Calculated properties

| formula | space group | method | remark | largest paramagnetic-state d-shell local moment at long times [Bohr magnetons] | largest instantaneous d-shell moment m_inst [Bohr magnetons] | m*/m_band |
|---|---|---|---|---|---|---|
| Co3AuN | P-4m2 | PBEsol+DMFT | not the ground state | 0.898 | 1.617 | 2.942 |